First-principles data

## LiSrCuF6 (P312), neutral He interstitial, 27-atom cell, from the pure elements
hybrid DFT (HSE06) results
formation energy: 0.37 eV

## ScHfRhZn (F-43m), neutral Zn vacancy, 32-atom cell, from the pure elements
PET-OMAD-S (machine-learned potential) results
formation energy: 0.91 eV

## Au2Al intermetallic (No. 141), neutral gold-on-aluminum antisite, supercell size: 30 atoms, chemical potential limit: Au-rich
PET-OMAD-S (machine-learned potential) results
formation energy: 0.13 eV

## lanthanum ruthenium germanide (LaRuGe3) (No. 107), neutral missing germanium atom (6-fold site), 25-atom supercell, elemental reference states
DFT-PBEsol results
formation energy: 2.70 eV

## As3 Ca4 La2 O2 (No. 139), neutral oxygen interstitial, 44-atom supercell, elemental reference states
hybrid DFT (HSE06) results
remark: doubtful: it includes the strain energy of another functional's geometry
formation energy: -4.97 eV

## C7 Ge1 Si6 Sn2 (No. 8), neutral germanium-on-tin antisite (site 1 of 2), 32-atom supercell, elemental reference states
DFT (r2SCAN) results
formation energy: -1.06 eV

## Zr2Ge (P31m), neutral Zr vacancy (11-fold site), 27-atom cell, Ge-rich
AM05 results
remark: doubtful: it includes the strain energy of another functional's geometry
formation energy: 2.64 eV

## ZrPt5Zn4 (P4/mmm), neutral Pt interstitial, 40-atom cell, from the pure elements
DFT (r2SCAN) results
formation energy: 4.15 eV

## rhodium gallium sulfide (Rh5GaS8) (No. 22), neutral interstitial hydrogen, 28-atom supercell, elemental reference states
r2SCAN+rVV10 results
formation energy: -0.32 eV

## SnPt2S4Se2 (P3m1), neutral S vacancy (site 2 of 4), 36-atom cell, from the pure elements
vdW-DF-cx results
remark: doubtful: it relaxed to a cell whose proportions differ from the given one's by over 8%
formation energy: 2.59 eV

## PtAg7 intermetallic (No. 225), neutral interstitial nitrogen, supercell size: 32 atoms, chemical potential limit: Pt-rich
r2SCAN+SOC results
remark: doubtful: it includes the strain energy of another functional's geometry
formation energy: 2.95 eV

## potassium palladium sulfide (K2PdS2) (No. 36), neutral missing sulfur atom (site 1 of 2), 30-atom supercell, elemental reference states
DFT (LDA) results
remark: doubtful: it includes the strain energy of another functional's geometry
formation energy: 2.86 eV